Computed values

## HfN (space group Fm-3m), free-standing 0.23 nm thick (100) film, 1 atomic layer, 300 K, current along [011]
PBEsol on rescaled r2SCAN geometries results
remark: not checked against measurements; functionals differ widely on its moments
Sharvin conductance per unit width: 4.27 G₀/nm
Sharvin conductance per unit area: 1.47 ×10¹⁵ S/m²
ballistic conductance per unit area normalised by its bulk value: 1.26
conductivity ratio σ/σ_bulk assuming equal, constant relaxation times: 0.672

## tantalum disilicide (TaSi2) (space group P6222), suspended (0001)-oriented film, 1.31 nm in thickness,, 6-layer slab at 300 K, current in the [11-20] direction
PBEsol + non-self-consistent spin-orbit coupling on rescaled r2SCAN geometries results
remark: not checked against measurements
G_ball/W (ΔEF = -0.2 eV): 8.57 G₀/nm
G_ball/W (ΔEF = -0.1 eV): 8.28 G₀/nm
G_ball/W (ΔEF = +0.1 eV): 8.72 G₀/nm
G_ball/W (ΔEF = +0.2 eV): 8.04 G₀/nm

## ditantalum silicide (Ta2Si) (space group I4/mcm), suspended (110)-oriented film, 0.29 nm in thickness,, atomic layers: 3, termination: Ta on Si (both faces), unrelaxed first interlayer spacing: 0.75 Å, temperature: 300 K, current direction: [001]
RPBE on rescaled r2SCAN geometries results
remark: not checked against measurements; the relaxation wasn't fully converged; functionals differ widely on its moments; another spin state competes
G_ball/W (ΔEF = -0.2 eV): 4.05 G₀/nm
G_ball/W (ΔEF = -0.1 eV): 4.02 G₀/nm
G_ball/W (ΔEF = +0.1 eV): 3.61 G₀/nm
G_ball/W (ΔEF = +0.2 eV): 3.23 G₀/nm

## cobalt monosilicide (CoSi) (space group P213), suspended (111)-oriented film, 0.76 nm in thickness,, H-covered top face (3 atoms per nm², ordered), Co termination cut 0.71 Å above the next Si layer, opposite face unlike it, 12 atomic planes, current along [10-1] at 300 K
PBEsol on rescaled r2SCAN geometries results
remark: not checked against measurements; functionals differ widely on its moments
G_ball/W (ΔEF = -0.2 eV): 2.92 G₀/nm
G_ball/W (ΔEF = -0.1 eV): 3.13 G₀/nm
G_ball/W (ΔEF = +0.1 eV): 2.23 G₀/nm
G_ball/W (ΔEF = +0.2 eV): 1.99 G₀/nm

## Os (space group P63/mmc), free-standing 0.65 nm thick (0001) film, 3 atomic layers, with 7.7 F atoms/nm² adsorbed in an ordered layer on the top face, 300 K, current along [11-20]
RPBE on rescaled r2SCAN geometries results
remark: not checked against measurements
Sharvin conductance per unit width: 8.58 G₀/nm
Sharvin conductance per unit area: 1.02 ×10¹⁵ S/m²
ballistic conductance per unit area normalised by its bulk value: 0.870
conductivity ratio σ/σ_bulk assuming equal, constant relaxation times: 0.759
ballistic conductance normalised by that of the bare film for the same transport direction: 0.692

## NbAs (space group I41md), free-standing 1.81 nm thick (112) film, 16 atomic layers, unlike faces with the top one Nb-terminated, 300 K, current along [11-1]
PBEsol on rescaled r2SCAN geometries results
remark: not checked against measurements; functionals differ widely on its moments
G_ball/W (ΔEF = -0.2 eV): 2.65 G₀/nm
G_ball/W (ΔEF = -0.1 eV): 3.65 G₀/nm
G_ball/W (ΔEF = +0.1 eV): 3.56 G₀/nm
G_ball/W (ΔEF = +0.2 eV): 4.51 G₀/nm

## tantalum carbide (TaC) (space group Fm-3m), suspended (100)-oriented film, 1.34 nm in thickness,, 6-layer slab at 300 K, current in the [011] direction
DFT-r2SCAN results
remark: not checked against measurements
Sharvin conductance per unit width: 16.9 G₀/nm
Sharvin conductance per unit area: 0.977 ×10¹⁵ S/m²
ballistic conductance per unit area normalised by its bulk value: 0.910
conductivity ratio σ/σ_bulk assuming equal, constant relaxation times: 0.837

## Pd2Al3 (space group P-3m1), free-standing 0.21 nm thick (11-20) film, 1 atomic layer, 300 K, current along [0001]
RPBE on rescaled r2SCAN geometries results
remark: not checked against measurements
G_ball/W (ΔEF = -0.2 eV): 3.12 G₀/nm
G_ball/W (ΔEF = -0.1 eV): 3.38 G₀/nm
G_ball/W (ΔEF = +0.1 eV): 3.79 G₀/nm
G_ball/W (ΔEF = +0.2 eV): 3.46 G₀/nm

## ruthenium monosilicide (RuSi) (space group Pm-3m), suspended (110)-oriented film, 1.44 nm in thickness,, 7-layer slab at 300 K, current in the [1-10] direction
PBEsol + non-self-consistent spin-orbit coupling on rescaled r2SCAN geometries results
remark: not checked against measurements
Sharvin conductance per unit width: 7.97 G₀/nm
Sharvin conductance per unit area: 0.429 ×10¹⁵ S/m²
ballistic conductance per unit area normalised by its bulk value: 0.995
conductivity ratio σ/σ_bulk assuming equal, constant relaxation times: 0.699

## zirconium disilicide (ZrSi2) (space group Cmcm), suspended (010)-oriented film, 2.48 nm in thickness,, atomic layers: 16, termination: Si on Zr (both faces), unrelaxed first interlayer spacing: 2.14 Å, temperature: 300 K, current direction: [100]
PBEsol + non-self-consistent spin-orbit coupling on rescaled r2SCAN geometries results
remark: not checked against measurements
G_ball/W (ΔEF = -0.2 eV): 14.2 G₀/nm
G_ball/W (ΔEF = -0.1 eV): 13.4 G₀/nm
G_ball/W (ΔEF = +0.1 eV): 11.9 G₀/nm
G_ball/W (ΔEF = +0.2 eV): 12.5 G₀/nm

## osmium monosilicide (OsSi) (space group Pm-3m), suspended (111)-oriented film, 1.78 nm in thickness,, 21 atomic layers, Si-terminated on both sides, T = 300 K, transport along [10-1]
DFT-r2SCAN results
remark: not checked against measurements
G_ball/W (ΔEF = -0.2 eV): 12.1 G₀/nm
G_ball/W (ΔEF = -0.1 eV): 11.9 G₀/nm
G_ball/W (ΔEF = +0.1 eV): 9.54 G₀/nm
G_ball/W (ΔEF = +0.2 eV): 8.33 G₀/nm

## copper (Cu) (space group Fm-3m), suspended (111)-oriented film, 3.1 nm in thickness,, 15-atomic-layer slab, ordered O adsorption on the top side at a coverage of 9 × 10¹⁴ atoms/cm², conduction along [1-21] at 300 K
RPBE on rescaled r2SCAN geometries results
remark: not checked against measurements; functionals differ widely on its moments
G_ball/W (ΔEF = -0.2 eV): 35.4 G₀/nm
G_ball/W (ΔEF = -0.1 eV): 35.5 G₀/nm
G_ball/W (ΔEF = +0.1 eV): 35.6 G₀/nm
G_ball/W (ΔEF = +0.2 eV): 34.3 G₀/nm